First-principles data

β-Si3N4(0001) with 6.0 × 10¹⁴ cm⁻² OH and 6.0 × 10¹⁴ cm⁻² NH, reaction Ru(tmm)(CO)3 → Ru(tmm)(CO)2* + CO (Ru(tmm)(CO)3 = tricarbonyl(trimethylenemethane)ruthenium) at a full inhibitor layer of (dimethylamino)trimethylsilane (bound by SiMe3(NMe2) + H* → SiC3H9* + C2H7N; 2.0 per nm²), less one molecule per cell,, 1.50 nm² cell, gas at 10 Pa by transition-state theory on r²SCAN+rVV10 (remark: not checked against measurements; an unconfirmed saddle; the slab has a lower form; with estimated vibrations) => base-10 logarithm of the per-site net rate in s⁻¹ at 150 °C, assuming no competing reactions -12.8, base-10 logarithm of the per-site net rate in s⁻¹ at 250 °C, assuming no competing reactions -10.4, base-10 logarithm of the per-site net rate in s⁻¹ at 350 °C, assuming no competing reactions -8.7
amorphous Al2O3 with 7.2 OH per 100 Å² of surface, reaction C3H9OSi* + H* → C3H10OSi at a full inhibitor layer of hexamethyldisilazane (bound by SiMe3(NHSiMe3) + H* → SiC3H9* + SiC3H11N; 2.7 per nm²), 1.11 nm² cell by transition-state theory on HSE06-D3(BJ)//r²SCAN+rVV10 (remark: r2SCAN+rVV10 missed its lab check on layers' densities and losses; one patch of a glass that a learned potential made; the slab has a lower form) => base-10 logarithm of the per-site net rate in s⁻¹ at 150 °C, assuming no competing reactions 1.9, base-10 logarithm of the per-site net rate in s⁻¹ at 250 °C, assuming no competing reactions 5.1, base-10 logarithm of the per-site net rate in s⁻¹ at 350 °C, assuming no competing reactions 7.3, base-10 logarithm of the per-site net rate in s⁻¹ at 450 °C, assuming no competing reactions 8.8
amorphous SiO2 with 4.1 OH per 100 Å² of surface, reaction O-H* + WF6 → O-WF5* + HF at a full inhibitor layer of bis(dimethylamino)dimethylsilane (bound by SiMe2(NMe2)2 + H* → SiC4H12N* + C2H7N; 2.1 per nm²), 1.45 nm² cell, gas at 10 Pa by transition-state theory on r²SCAN+rVV10 (remark: not checked against measurements; one patch of a glass that a learned potential made; the slab has a lower form; with estimated vibrations) => base-10 logarithm of the per-site net rate in s⁻¹ at 250 °C, assuming no competing reactions -7.3, base-10 logarithm of the per-site net rate in s⁻¹ at 400 °C, assuming no competing reactions -6.0, base-10 logarithm of the per-site net rate in s⁻¹ at 550 °C, assuming no competing reactions -5.1
Ru (0001), bare, reaction [C6H17N2Si]* + Ru(EtCp)2 → EtCp* + [C6H17N2Si]Ru(EtCp)* (Ru(EtCp)2 = bis(ethylcyclopentadienyl)ruthenium) at a full inhibitor layer of bis(dimethylamino)dimethylsilane (bound by SiMe2(NMe2)2 → SiC6H17N2* + ½ H2; 1.9 per nm²), 1.57 nm² cell, gas at 10 Pa by transition-state theory on r²SCAN+rVV10 (remark: not checked against measurements; a structure isn't fully relaxed; from a constrained structure, not a true saddle; the final products' energy is unknown; with estimated vibrations) => base-10 logarithm of the per-site net rate in s⁻¹ at 150 °C, assuming no competing reactions -43.9, base-10 logarithm of the per-site net rate in s⁻¹ at 250 °C, assuming no competing reactions -35.8, base-10 logarithm of the per-site net rate in s⁻¹ at 350 °C, assuming no competing reactions -30.3